{"compound": "Ru(0001), with a quarter layer of O in hcp hollows (2×2)", "system": "Cl atom (bonded to 3 Ru of the surface; one of 2 alike) of reacted Si(nPr)Cl3 (split into C3H7ClSi (on O and Ru) and 2 × Cl (on Ru)), coverage 0.99 per nm²", "method": "PBEsol ΔSCF on r2SCAN+rVV10 geometries", "remark": "not checked against measurements; other products may be lower", "core-level Cl 2p3/2 binding-energy shift (relative to Cl bonded to Si in gaseous Si(nPr)Cl3, after adding the adsorbate-free surface's work function) [eV]": -2.20}
{"compound": "α-cristobalite-type SiO₂(101) with 4.9 CH₃/nm² attached to surface silicon atoms", "system": "Cl atom (bonded to Si of the surface) of reacted Cl2 (split into CH3Cl (with CH3 from the slab, with no bond to the surface) and Cl (on Si)), coverage 0.61 per nm²", "method": "r2SCAN ΔSCF on r2SCAN+rVV10 geometries", "remark": "not checked against measurements; other products may be lower", "Cl 2p3/2 binding energy shift relative to Cl bonded to Cl in gas-phase Cl₂ [eV]": -3.00, "initial-state term of ΔE_B(Cl 2p3/2) relative to Cl bonded to Cl in gaseous Cl₂ [eV]": -1.81, "screening contribution to the Cl 2p3/2 binding energy shift vs. Cl bonded to Cl in gaseous Cl₂ [eV]": -1.19}